Calculated properties

1. intermetallic Ta5Nb (Cmmm, orthorhombic): r²SCAN interband ε2 (3 eV) 16, interband ε2 (5 eV) 17
2. Ba2V3HP6O22 (P-1, triclinic): r²SCAN+U nearest neighbours (H–O) 1.19 Å, nearest neighbours (P–O) 1.50 Å, nearest neighbours (V–O) 1.92 Å, nearest neighbours (Ba–O) 2.70 Å
3. Tl3UCl7 (P1): r²SCAN+U net moment 0.2 μB per atom
4. potassium lithium plutonium chloride KLiPu2Cl8 (P2/m, monoclinic): r²SCAN+U energy of formation -2.3 eV per atom
5. francium rubidium scandium fluoride Fr2RbScF6 (Fm-3m, cubic): r²SCAN shifted to the HSE06 gap onset of direct absorption at 10 per μm 9.18 eV, direct absorption at 589 nm 0.00 per μm, efficiency of an ideal solar cell 0.5 μm thick by direct absorption 0.0 %
6. intermetallic Sc3IrGa3Sn2 (P-62m, hexagonal): r²SCAN mean Bader charge (Sc) 1.51 e, mean Bader charge (Ir) -1.80 e, mean Bader charge (Ga) 0.03 e, mean Bader charge (Sn) -1.42 e
7. ErPSe4 (P-1): r²SCAN+rVV10 shifted to the HSE06 gap refractive index at long wavelengths 2.54, electronic permittivity 6.48, refractive index at 589 nm 2.77, birefringence at long wavelengths 0.220, birefringence at 589 nm 0.280, onset of direct absorption at 1 per μm 2.39 eV
8. Ba3CaLa2Cu6O13 (Cm, monoclinic): r²SCAN shear modulus 46.2 GPa, Young's modulus 120 GPa, Poisson ratio 0.30, density 6.15 g/cm³, hydrostatic bulk modulus 97.1 GPa, universal anisotropy index 1.2